Within GGA-PBEsol, Ga4AlBi5 in Imm2 (remark: without LO-TO splitting) is found to have a top optical phonon of 277 cm-1.
Within GGA-PBEsol, tetragonal Al2AgCo in P4/mmm (remark: without LO-TO splitting) is found to have a top optical phonon of 356 cm-1.